Within HSE06 ΔSCF on r2SCAN+rVV10 geometries, a C atom (in C2H6Al; bonded to 3 H and Al) of reacted AlMe3 (split into C2H6Al (on Al and O) and CH3 (on Al)) on α-Al2O3(1-102) after hydroxylation, with 4.1 OH/nm² in terminal and 4.1 OH/nm² in bridging positions (coverage 0.82 per nm²) (remark: its lab check passed, but had no case like this; other products may be lower) is found to have a C 1s binding energy (referenced to the vacuum level of the adsorbate-free surface, calibrated to one measured line) of 288.51 eV.
A C atom (in C6H17N2Si; bonded to 3 H and N; C-N 1.49 Å) of reacted SiMe2(NMe2)2 (split into C6H17N2Si (on N and Si) and H (on N)) on bare β-Si3N4(0001) (coverage 0.67 per nm²) was studied in PBEsol ΔSCF on r2SCAN+rVV10 geometries (remark: its lab check passed, but had no case like this; the surface is metastable, as it has a lower form; other products may be lower), where its C 1s binding energy (referenced to the vacuum level of the adsorbate-free surface, calibrated to one measured line) equals 290.67 eV.
Within r2SCAN ΔSCF on r2SCAN+rVV10 geometries, a C atom (bonded to 3 H and O) of intact adsorbed MeOH on amorphous HfO2 with 6.7 F per nm² (coverage 0.84 per nm²) (remark: its lab check passed, but had no case like this; one small patch, and a learned potential made the glass; the surface is metastable, as it has a lower form; a bond of the surface opens) is found to have a C 1s binding energy (referenced to the vacuum level of the adsorbate-free surface, calibrated to one measured line) of 292.68 eV.
A C atom (bonded to 3 H and Si; one of 3 alike) of intact adsorbed SiMe3(NMe2) on bare Cu(100) (coverage 0.99 per nm²) was studied in PBEsol ΔSCF on r2SCAN+rVV10 geometries (remark: its lab check passed, but had no case like this; the hole is probably overscreened in this small cell), where its C 1s core-level binding energy relative to E_F (calibrated against one experimental peak) equals 284.36 eV.
A C atom (in C9H17N2O3Ti; bonded to H and 2 C; C-C 1.34 to 1.49 Å) of the adsorbed product of the step O-Ti(C5H5)(NMe2)2* + O3 → O-Ti(NMe2)2(C5H5O3)* (earlier: TiCp(NMe2)3 binds at O-H and loses NMe2 as HNMe2) on (101)-oriented α-cristobalite SiO2 with a single-silanol surface concentration of 4.9 × 10¹⁴ cm⁻² (coverage 0.61 per nm²) was studied in HSE06 ΔSCF on r2SCAN+rVV10 geometries (remark: its lab check passed, but had no case like this; the product may have lower forms), where its C 1s binding energy (referenced to the vacuum level of the adsorbate-free surface, calibrated to one measured line) equals 289.76 eV.
Within HSE06 ΔSCF on r2SCAN+rVV10 geometries, a C atom (in C7H10NZr; bonded to 3 H and N) of the adsorbed product of the step O-Zr(C5H5)(NMe2)2* → O-Zr(C5H5)(NMeCH2)* + HNMe2 (earlier: ZrCp(NMe2)3 binds at O-H and loses NMe2 as HNMe2) on hydroxylated (-111) face of monoclinic-phase ZrO2 bearing 4.5 bridging OH groups per square nanometer (coverage 0.75 per nm²) (remark: its lab check passed, but had no case like this; the product may have lower forms) is found to have a C 1s binding energy (referenced to the vacuum level of the adsorbate-free surface, calibrated to one measured line) of 290.10 eV.
Within RPBE ΔSCF on r2SCAN+rVV10 geometries, a C atom (bonded to 3 H and N; one of 3 alike) of intact adsorbed AlH3(NMe3) on bare Ru(0001) (coverage 0.99 per nm²) (remark: its lab check passed, but had no case like this; the hole is probably overscreened in this small cell; a charge-transfer final state, so the main line may lie higher) is found to have a C 1s core-level binding energy relative to E_F (calibrated against one experimental peak) of 287.46 eV.
A C atom (in C12H30MoN4; bonded to 3 H and N; one of 4 alike) of reacted Mo(NtBu)2(NMe2)2 (split into C10H24MoN3 (on W) and C2H6N (on W)) on bare W(110) slab (coverage 0.67 per nm²) was studied in RPBE ΔSCF on r2SCAN+rVV10 geometries (remark: its lab check passed, but had no case like this; other products may be lower), where its C 1s core-level binding energy relative to E_F (calibrated against one experimental peak) equals 285.15 eV.